Simulation summary

Formula & Symmetry & Case & Method & Remark & Highest phonon wavenumber at q = 0 (without LO–TO splitting) [cm-1] \\
\hline
MgNbRuIr & F4̄3m & - & r2SCAN & without LO-TO splitting & 332 \\
TiRh₂ & Cmmm & +1% isotropic strain within the (001) plane & HSE06 & without LO-TO splitting & 281 \\
ordered Mg₀.₇₅Hg₀.₂₅Se₀.₅Te₀.₅ & P3m1 & - & PET-OMat-S (machine-learned potential) & without LO-TO splitting & 286 \\
CaHfPt₂Sn & I4̄m2 & - & HSE06 & without LO-TO splitting & 188 \\
ordered Hf₂In₀.₅Ga₀.₅O & P6̄m2 & - & PBEsol & without LO-TO splitting & 454 \\
TiCrSe₂ & P3̄1m & - & PBEsol & doubtful; without LO-TO splitting & 265 \\
CaSn₂Br₆ & R3̄m & lattice fixed to that of CaPb₂Br₆ & rVV10 & without LO-TO splitting & 214 \\
La₄Se₃O₄ & Amm2 & -2.4% isotropic strain within the (010) plane & PBEsol & without LO-TO splitting & 490 \\
Li₂BaSnO₄ & I4̄2m & - & rigid-ion Morse (force field) & without LO-TO splitting & 688 \\
TiIrCoAl & F4̄3m & - & PET-OMat-S (machine-learned potential) & without LO-TO splitting & 316 \\
ScPt₂Zn₃ & P6/mmm & +0.5% isotropic strain within the (0001) plane & PBEsol & without LO-TO splitting & 291 \\
BaAg₂Br₈ & I422 & [110] axis strained uniaxially by +1% & PBEsol & without LO-TO splitting & 215 \\